Simulation summary

Crystal	System	Functional	Remark	Si–O distance (attacked atom to the molecule's O) [Å]
amorphous organosilicate dielectric (SiCOH) averaging 0.67 methyl groups per silicon atom (simulated as Si27C18O45H54)	reaction Si-CH3 + CH3OH → Si-OCH3 + CH4 of one molecule with one Si-CH3 bond, product configuration for scission of one 1.83 Å bond selected as typical, originally with 3 O and 1 C on the attacked Si and 3 H and 1 Si on the outgoing C, whose other bonds lay at 108°, 111° and 113° to it	r2SCAN+rVV10	the glass is a bond-switching model	1.62